According to r2SCAN+U, Li5CrCl8 (Cmmm) has a mean spins with what they induce (Cr) of 3 μB.